DFT results

formula & case & method & remark & adsorbate–substrate bond distance d(Cl–Ru) [Å] & height h above the top non-H atom of the adsorbate-free slab [Å] \\
\hline
(0001) face of ruthenium with 25% of its hcp hollows filled by oxygen in a 2×2 superstructure & Cl atom (bonded to 2 Ru of the surface) of reacted MoO2Cl2 (split into ClMoO2 (on O and Ru) and Cl (on Ru)), coverage 0.99 per nm² & r²SCAN+rVV10 & other products may be lower & 2.44 & 1.0 \\